Computed values

AM05 gives WC-type MoN (remark: doubtful: it includes the strain energy of another functional's geometry) a ΔEf of -0.42 eV per atom. Experimentally, MoN (phase not stated) has a formation enthalpy of -17 kcal/mol.
r²SCAN+D3(BJ) gives YSc2GaN4 (yttrium scandium gallium nitride) (I4/mmm, tetragonal) a ΔEf of -1.59 eV per atom.